- AlN, Ti_{Al}–C_{N} complex, charge 0, atom: Al with 3 N at 1.90 to 1.91 Å and 1 C at 1.94 Å, 1.9 Å from the defect: r2SCAN Bader charge of Al (ground state) 2.37 e, change in the Bader charge of Al (from the perfect crystal) -0.03 e